YCu6Ga6 (Immm)
functional: r2SCAN
electronic density of states at the Fermi level N(E$_F$): 0.22 per eV per atom

Sc$_3$MgN (Pm)
functional: r2SCAN
electronic density of states at the Fermi level N(E$_F$): 0.59 per eV per atom

Ba$_8$In$_3$Ga$_2$ (Cmmm)
functional: r2SCAN
electronic density of states at the Fermi level N(E$_F$): 0.79 per eV per atom

Rb$_2$IrBrCl$_5$ (I4mm)
functional: r²SCAN+rVV10
electronic density of states at the Fermi level N(E$_F$): 0.66 per eV per atom

Ca$_2$PtScO$_6$ (P2$_1$/c)
functional: r2SCAN
electronic density of states at the Fermi level N(E$_F$): 0.43 per eV per atom

Sr3Ru2Sn7 (Cmmm)
functional: r2SCAN
electronic density of states at the Fermi level N(E$_F$): 0.60 per eV per atom

LaEuPd$_4$Si$_4$ (P4/mmm)
functional: r2SCAN
electronic density of states at the Fermi level N(E$_F$): 0.64 per eV per atom

La$_2$IrPtZn (P4/nmm)
functional: r2SCAN
electronic density of states at the Fermi level N(E$_F$): 0.44 per eV per atom

PtB (P$\bar{1}$)
functional: r2SCAN
electronic density of states at the Fermi level N(E$_F$): 0.20 per eV per atom

Ca2MgIr2In3 (Cm)
functional: r2SCAN
electronic density of states at the Fermi level N(E$_F$): 0.46 per eV per atom

Ca$_2$Mg$_3$Ga (Cm)
functional: r2SCAN
electronic density of states at the Fermi level N(E$_F$): 0.47 per eV per atom

Sc6Pt5Al (P2/m)
functional: r2SCAN
electronic density of states at the Fermi level N(E$_F$): 0.59 per eV per atom

SrCa$_2$Ni$_2$ (C2/c)
functional: r2SCAN
electronic density of states at the Fermi level N(E$_F$): 0.70 per eV per atom

Ti2NbGa3 (Cmmm)
functional: r2SCAN
electronic density of states at the Fermi level N(E$_F$): 0.50 per eV per atom

TiSnS$_4$ (C2/m)
functional: r²SCAN+rVV10
electronic density of states at the Fermi level N(E$_F$): 0.044 per eV per atom

La$_6$SbS$_5$ (C2/m)
functional: r²SCAN+rVV10
electronic density of states at the Fermi level N(E$_F$): 0.49 per eV per atom

ErRh₃B₂ (erbium rhodium boride) (P6/mmm)
functional: r2SCAN
electronic density of states at the Fermi level N(E$_F$): 0.36 per eV per atom

SrHfPt2 (P4/mmm)
functional: r2SCAN
electronic density of states at the Fermi level N(E$_F$): 0.49 per eV per atom

La$_3$MnS$_6$ (Cmc2$_1$)
functional: r²SCAN+rVV10
electronic density of states at the Fermi level N(E$_F$): 0.23 per eV per atom

Sc$_3$P$_2$ (Pnma)
functional: r2SCAN
electronic density of states at the Fermi level N(E$_F$): 0.51 per eV per atom

Sr6MgZn5 (Cmmm)
functional: r2SCAN
electronic density of states at the Fermi level N(E$_F$): 0.70 per eV per atom

Zr$_2$Pd$_4$Cu$_3$ (C2/m)
functional: r2SCAN
electronic density of states at the Fermi level N(E$_F$): 0.46 per eV per atom

Ba2PdSn2 (C2/m)
functional: r2SCAN
electronic density of states at the Fermi level N(E$_F$): 0.35 per eV per atom

Yb$_4$Ni$_{10}$Ga$_{21}$ (C2/m)
functional: r2SCAN
electronic density of states at the Fermi level N(E$_F$): 0.46 per eV per atom

SrPdCuSi$_2$ (I$\bar{4}$m2)
functional: r2SCAN
electronic density of states at the Fermi level N(E$_F$): 0.42 per eV per atom

La$_2$TiPd$_9$ (P4/mmm)
functional: r2SCAN
electronic density of states at the Fermi level N(E$_F$): 0.26 per eV per atom

YSc$_2$As$_3$ (P$\bar{3}$m1)
functional: r2SCAN
electronic density of states at the Fermi level N(E$_F$): 0.099 per eV per atom

LaAg2Zn4 (I4/mmm)
functional: r2SCAN
electronic density of states at the Fermi level N(E$_F$): 0.30 per eV per atom

TiNi2B4 (Immm)
functional: r2SCAN
electronic density of states at the Fermi level N(E$_F$): 0.38 per eV per atom

Ag8OF6 (R-3)
functional: r2SCAN
electronic density of states at the Fermi level N(E$_F$): 0.074 per eV per atom

PdSbTe$_4$ (P2/m)
functional: r²SCAN+rVV10
electronic density of states at the Fermi level N(E$_F$): 0.47 per eV per atom

La$_3$Au$_2$Zn$_2$Si$_4$ (Immm)
functional: r2SCAN
electronic density of states at the Fermi level N(E$_F$): 0.40 per eV per atom